DFT results

With MS0, we obtain for Li2CdThTe4 (space group P2/m) a calculated Eg (direct) of 1.147 eV.

With ωB97X, we obtain for CaPbSSe (space group R3m) a calculated Eg (direct) of 6.289 eV.

With HSE06, we obtain for Ba3Sn2O7 (space group Cmmm) ((001) biaxial strain, ε∥ = +2%, ε⊥ = 0) a calculated Eg (direct) of 3.409 eV.

Calculations on ordered GaAs0.4Sb0.6 (space group Imm2) (at the lattice parameters of Al5As2Sb3) with r2SCAN+rVV10 (remark: doubtful: the gap is so narrow that the bands may be crossed or inverted) yield a calculated Eg (direct) of 0.127 eV.

Calculations on ZnAlAsSe (space group R3m) with B3LYP yield a calculated Eg (direct) of 2.793 eV.

Calculations on RbLi2VO4 (space group I-42m) with r2SCAN yield a calculated Eg (direct) of 4.133 eV.

With WC, we obtain for LiLa2AuO2Te2 (space group P-4m2) (-0.75% biaxial strain in the (001) plane) a calculated Eg (direct) of 1.216 eV.

With HISS, we obtain for magnesium indium selenide (MgIn2Se4) (space group I-42m) ((110) biaxial strain, ε∥ = +1.6%, ε⊥ = 0) a calculated Eg (direct) of 2.347 eV, an energy relative to the unstrained structure of 3.436 meV/atom and a mean in-plane normal stress in the tension-positive convention of 1.173 GPa.